Simulation summary

ordered Ta₀.₅Nb₀.₅WSe₄ (space group Pmm2) ((010) biaxial strain, ε_∥ = +1.6%, ε_⊥ = 0) was studied in rev-vdW-DF2, where its computed E_gap equals 0.0 eV.
Within AM05, ordered CoGe₀.₁₂₅Si₀.₈₇₅ (space group R3) is found to have a computed E_gap of 0.0 eV.
La₂CoNi (space group R3m) (under an applied pressure of 2 GPa) was studied in rev-vdW-DF2, where its computed E_gap equals 0.0 eV.
Within PET-OMAD-S (machine-learned potential), ordered Hf₀.₂₅Zr₀.₇₅S₂ (space group P4/mmm) (under an applied pressure of 5 GPa) is found to have a V/N of 19 Å³ per atom.
Within PBEsol, Mg₃Zn₄S₃Se₄ (space group Imm2) ((001) biaxial strain, ε_∥ = -4.5%, ε_⊥ = 0) is found to have a computed E_gap of 2.1 eV.
NaIF2 (space group R-3m) was studied in PBEsol, where its heat of formation equals -1.7 eV per atom.
Within PBE, MnNi2Zn (space group Pmmm) (+1.5% shear strain between [010] and [100]) is found to have an average nearest-neighbor distance ⟨d_NN⟩ of 2.506 angstrom, a minimum first-shell distance around Mn of 2.503 angstrom and a distance from manganese to the furthest atom in its first coordination sphere of 3.193 angstrom.
Within r²SCAN, Ag₂CO₃ (space group C2/m) (under an applied pressure of 2.5 GPa) is found to have a cell parameter a of 9.160 angstrom, a unit-cell parameter b of 5.197 angstrom, a cell length c of 6.600 angstrom, a theoretical density of 6.279 g/cm3, an average nearest-neighbor distance ⟨d_NN⟩ of 1.690 angstrom and a minimum first-shell distance around O of 1.292 angstrom. Experimentally, Ag2CO3 (monoclinic, P21/m) at ambient pressure has a density of 6.077 g/cm³ (293 K).
InScO₃ (space group P3m1) ((112̄0) biaxial strain, ε = +2.4%) was studied in PBEsol, where its electron effective mass m* equals 0.33 m0.
MgNiTi2O6 (space group R3) (+2% biaxial strain in the (0001) plane) was studied in SevenNet-l3i5+D3(BJ) (machine-learned potential), where its V/N equals 10 Å³ per atom.
Within PBE, Lu₂Ni₁₂P₇ (space group P6̄) is found to have a heat of formation of -0.8 eV per atom.
Within PW91, Y3NbO7 (space group Cmmm) (at 20 GPa) is found to have a computed E_gap of 2.6 eV.